{"formula": "monoclinic LaLu3N2Se2F2", "sg": "Cm, No. 8", "case": "+1% biaxial strain in the (010) plane", "xc": "PET-MAD-S 1.6 (machine-learned potential)", "cell volume per atom [Å³ per atom]": 19.2}
{"formula": "trigonal GaAl2P3", "sg": "P3m1, No. 156", "case": "+2% uniaxial strain along [0001]", "xc": "PET-OMAD-S+D3(BJ) (machine-learned potential)", "cell volume per atom [Å³ per atom]": 20.0}